Simulation summary

When a neutral Al-site vacancy (site 1 of 3) in orthorhombic NiAl5 intermetallic (Cmmm, orthorhombic) (36-atom cell) is calculated with DFT-PBE, the average outward relaxation of the first-neighbor shell around the defect is -0.055 Å and the largest displacement magnitude among host-lattice atoms is 0.489 Å.

We ran PET-OMAD-S (machine-learned potential) on tetragonal ordered InAs0.6Sb0.4 (I-4m2, tetragonal) and found that its formation energy is -0.1 eV atom⁻¹.

When a neutral B-site vacancy in tetragonal YB2C2 (P4/mbm, tetragonal) (40-atom cell) is calculated with DFT (r2SCAN), the electronic DOS in a window of about ±0.4 eV centered on the Fermi energy is 0.130 states/eV per atom.

We ran DFT (LDA) on the (010) surface of Ge2SiN4 (P21/m) (4.6 Å film) and found that its calculated electronic band gap is 0.5 eV.